Computed values

Formula & Space group & Method & Result \\
\hline
barium cobalt vanadate (BaCo$_{2}$V$_{2}$O$_{8}$) & I4$_{1}$/acd & r2SCAN+U shifted to the HSE06 gap & energy at which direct absorption first reaches 1 per micrometre 3.84 eV; calculated blueshift of the absorption onset from the bandgap 0.04 eV; energy at which direct absorption first reaches 10 per micrometre 4.00 eV; absorption coefficient at 589 nm from direct transitions 0.00 per μm; photovoltaic efficiency limit of a 0.5 μm film from direct optical transitions 0.2 % \\
Mn$_{3}$RuS$_{6}$ & R$\bar{3}$ & r²SCAN & DOS at the Fermi level 0.36 per eV per atom \\
Co$_{2}$Pd$_{3}$ & R$\bar{3}$m & r²SCAN & unscreened plasma energy of the conduction electrons 6.18 eV; minimum Drude plasma frequency over polarization directions 5.11 eV; lowest plasmon energy ħω_pl 8.25 eV; plasmonic FOM (−Re ε/Im ε) at 633 nm 0.84; absorptance averaged over the solar spectrum in the opaque limit 26 %; visible light transmittance of a 10 nm film 22 % \\
Ca$_{2}$Ag$_{3}$Sn & Fmmm & r²SCAN & electric field gradient V$_{zz}$ at Sn 13.8 ×10²¹ V/m²; (V$_{xx}$ − V$_{yy}$)/V$_{zz}$ at the Sn site 0.05 \\
Li2Cr2PaO7 & Cm & HSE & calculated smallest valence-to-conduction band separation at the same k-point 1.76 eV; calculated band-gap energy (incl. SOC) 1.64 eV \\
Y2Zn12Al5 & R-3m & r²SCAN & heat of formation -0.2 eV per atom \\
HgSn$_{2}$I$_{4}$ & R$\bar{3}$m & r2SCAN+SOC & spin-orbit-induced spin splitting in the valence band 0.00 meV; VB spin-splitting coefficient α 0.00 eV Å; spin-splitting energy ΔE (CB) 0.00 meV; spin-splitting coefficient α for conduction electrons 0.00 eV Å \\
CaNb2O6 & C2/m & r²SCAN & B/G 1.98; longitudinal sound velocity 6.31 km s⁻¹; transverse elastic wave velocity v$_{t}$ 3.46 km s⁻¹; average speed of sound 3.86 km s⁻¹; Debye temperature (Θ$_{D}$) 480 K; minimal lattice thermal conductivity (k$_{min}$) 1.3 W/(m·K) \\